{"compound": "Ir", "space_group": "Fm-3m", "system": "under a constant hydrostatic tension of 2 GPa, in tension along [100], other stresses relaxed, stress and strain counted from the hydrostatic state", "method": "r²SCAN", "remark": "past the first instability in r2SCAN", "strain enthalpy (at 27.5% tensile strain) [meV/atom]": 871.2, "strain enthalpy (at 30% tensile strain) [meV/atom]": 968.6}
{"compound": "Rh", "space_group": "Fm-3m", "system": "uniaxial tension along [100] superimposed on a constant hydrostatic pressure of 4 GPa, other stress components relaxed, stress and strain relative to the hydrostatic state", "method": "r²SCAN", "remark": "run without spin, though a magnetic state lies lower at the highest stress; past the first instability in r2SCAN", "strain enthalpy (at 12.5% tensile strain) [meV/atom]": 185.0, "strain enthalpy (at 15% tensile strain) [meV/atom]": 251.0, "strain enthalpy (at 17.5% tensile strain) [meV/atom]": 319.6, "strain enthalpy (at 20% tensile strain) [meV/atom]": 389.6, "strain enthalpy (at 22.5% tensile strain) [meV/atom]": 460.7, "strain enthalpy (at 25% tensile strain) [meV/atom]": 532.9}